Simulation summary

When B_C (site 1 of 4) in ordered Hf0.875Ti0.125C (P4/mmm) (1 out of 16) is calculated with HSE06 hybrid DFT, the substitution energy is 1.5 eV.
We ran r2SCAN meta-GGA on a (11-20) slab of SnGe3S2Se2 (R3m) (d_slab = 5.9 Å) and found that its VBM depth below vacuum is 4.7 eV.
We ran PET-MAD-S 1.6+D3(BJ) (machine-learned potential) on a two-dimensional structure of Ca2CdI6 (C2/m) (2-layer) and found that its cleavage energy is 0.2 J/m².
When Pb_Al (site 2 of 2) in defect chalcopyrite ZnAl2Te4 (1 out of 10) is calculated with HSE06 hybrid DFT, the computed largest gap near E_F is 1.186 eV, the net magnetic moment of the simulation cell (spin only) is 1 μB and the maximum site-projected spin moment is 0.157 μB.
When a neutral B vacancy (site 2 of 5) in LiB6C (Amm2) (64-atom cell) is calculated with rev-vdW-DF2, the net magnetic moment of the simulation cell (spin only) is 0.934 μB and the maximum site-projected spin moment is 0.291 μB.
We ran r²SCAN+rVV10 on the (001) surface of IrNi2 (I4/mmm) (5.1 Å film) (remark: doubtful) and found that its electronic density of states near the Fermi level (within about 0.2 eV) is 1.841 states/eV per atom.
We ran DFT (PBEsol) on CrCoNi2 (P4/mmm) (remark: doubtful) and found that its unit-cell edge length a is 3.454 Å, its unit-cell edge length c is 3.534 Å, its crystallographic density D_x is 8.995 g/cm^3, its mean NN distance is 2.442 Å and its avg. distance from Ni to its 12 NNs is 2.461 Å.
When a neutral F vacancy (4-fold site) in Rb2KMnF6 (I4/m) (30-atom cell) is calculated with DFT (PBEsol) (remark: doubtful), the computed largest gap near E_F is 0.890 eV.
We ran r2SCAN meta-GGA on Pt_Pd (next to 4 Cu, 5 Pd and 3 Y) in Y2Pd5Cu5 (Pmmm) (1 out of 10) and found that its electronic density of states near the Fermi level (within about 0.4 eV) is 0.312 states/eV per atom.
We ran MS1 on a (11-20) slab of BaSrSbI (R3m) (d_slab = 9.8 Å) and found that its conduction band minimum below the vacuum level is 2.1 eV.
We ran DFT (PBEsol) on Ga4AlIn3As4Sb4 (Cm) and found that its mixing energy relative to GaAlAsSb and GaInAsSb in the P2/m structure is 0.416 meV atom⁻¹.
When a (11-20) slab of MgScCu2Ga2 (P-3m1) (d_slab = 4.2 Å) is calculated with DFT-LDA, the workfunction is 4.5 eV.
When a (100) thin film of Mg2Ir3Zn6 (~9 Å thick, indexed on the ordered crystal's axes, outermost Mg replaced by Ca) is calculated with r2SCAN meta-GGA, the workfunction is 3.2 eV.
When the (110) surface of FeRhAl2 (P4/mmm) (8.2 Å film) is calculated with r2SCAN meta-GGA, the workfunction is 4.6 eV.
When a (100) slab of RhAg2Zn5 (I4/mmm) (d_slab = 3.9 Å) is calculated with r2SCAN meta-GGA (remark: doubtful), the electronic density of states near the Fermi level (within about 0.2 eV) is 0.303 states/eV per atom.
When Pb_Ti (site 1 of 3) in HfTi3Cr3N7 (R3m) (11.1% Pb substitution) is calculated with r2SCAN meta-GGA (remark: doubtful: a reported test of magnetic order or of stability may not show what is said of it), the net magnetic moment of the simulation cell (spin only) is 20.64 μB and the maximum site-projected spin moment is 2.723 μB.